ordered Sn0.5Si0.5Ge4C (Cm), ε_biax = +1.6% in the (010) plane; PBEsol; lattice constant a: 20.20 Å; unit-cell parameter b: 3.762 Å; unit-cell parameter c: 6.685 Å; ρ: 5.206 g/cm^3; mean NN distance: 2.223 Å; d_min(Si–first shell): 1.902 Å
Sn3Cu2Ag10Sb (Pm); r2SCAN; lattice constant a: 6.019 Å; unit-cell parameter b: 4.708 Å; unit-cell parameter c: 10.28 Å; ρ: 9.598 g/cm^3; mean NN distance: 2.869 Å; ∠(a, c) of the conventional cell: 90.24 deg
Sr3Ti2SnO9 (P4/mmm), +1.5% biaxial strain in the (001) plane; PBE; lattice constant a: 4.066 Å; unit-cell parameter c: 11.87 Å; ρ: 5.258 g/cm^3; mean NN distance: 2.151 Å; d_min(Sn–first shell): 2.033 Å; maximum first-shell Sn–neighbour separation r_max: 2.073 Å
Sn2LaSrO6 (R32); PBE; lattice constant a: 5.951 Å; unit-cell parameter c: 14.34 Å; ρ: 6.344 g/cm^3; mean NN distance: 2.213 Å